Computed values

[HSE06+D3(BJ)] ordered Sn0.5Ge0.5Sb2Te4 in Cm, sheet, 1-layer-thick film: theoretical energy band gap = 0.41 eV
[PET-OMat-S (machine-learned potential)] RuNi2Si6 in Immm: heat of formation = -0.37 eV per atom
[GGA-PBE] Sc3TiN4 in Pm-3m, neutral N vacancy (VN) (next to 6 Sc), 32-site supercell, all Δμ = 0 relative to the elemental phases: E_f = 3.66 eV
[GGA-PBE] LaNiBN (001) in P4/nmm, 14.9 Å thick: workfunction = 2.25 eV
[GGA-PBE] rock salt KCl in Fm-3m, Se incorporated on the Cl sublattice (SeCl), 1 of 16 replaced: M_tot per cell = 1 μ_B, maximum atom-resolved spin moment = 0.351 μ_B
[DFT-LDA] In3Al2P3As2 in R3m: theoretical energy band gap = 0.29 eV
[GGA-PBE] cubic CsPbBr3 in Pm-3m: theoretical energy band gap = 1.79 eV
[DFT-LDA] VGe2 (0001) in P6222, 10.9 Å thick (remark: doubtful: it includes the strain energy of another functional's geometry): specific surface energy = 1.90 J m-2